P substituting for O in CaCuO2 in P4/mmm (1 in 16) was studied in BEEF-vdW, where its DOS near EF (about ±0.4 eV) equals 0.294 states/eV per atom.

Cadmium on the silver site (next to 12 Ag) in Pt-Ag compound PtAg4 in R-3m (1 out of 28) was studied in r2SCAN meta-GGA, where its DOS near EF (about ±0.4 eV) equals 0.324 states/eV per atom.